Formula, Symmetry, Functional, Remark, Result
Al2Zr5C3, "R-3m, No. 166", DFT-r2SCAN, -, G 107 GPa; modulus of elasticity in tension 256 GPa
L12 LaPd3, Pm-3m, DFT-r2SCAN, -, "300 K resistivity of 8-nm-wide square nanowires from r2SCAN, corrected for spin-orbit interaction where applicable 18.0 μΩ cm; τ_Drude (300 K, r2SCAN, SOC-corrected where applicable) 29.2 fs; ρ_ph(77 K) from Ziman's formula (r2SCAN, with any SOC correction) 1.56 μΩ cm; r2SCAN plasma energy including any spin-orbit correction 4.61 eV; d ln ρ_e-ph/dT at T = 300 K (r2SCAN, SOC-corrected where applicable) 0.346 % per K; electrical resistivity anisotropy ratio (max/min) 1.00"
MgP4O6Cl10, "P-1, No. 2", DFT-HSE06, -, theoretical minimum direct band gap 5.49 eV
Zr4AsTe5, "P3m1, No. 156", r2SCAN+rVV10, -, E_form -1.1 eV per atom
Pd4Li3, "I4/mmm, No. 139", r2SCAN+rVV10, -, mean atomic volume 13 A^3/atom
CdAg4Sr(11-20), "P-6m2, No. 187", DFT-r2SCAN, -, surface energy per unit area 0.8 J/m^2
Nd4SrSi3O13, "P6_3, No. 173", DFT-HSE06, 4f levels left out, theoretical energy gap 6.4 eV
SnCdK2O4, "I-4, No. 82", DFT-r2SCAN, -, mean atomic volume 18 A^3/atom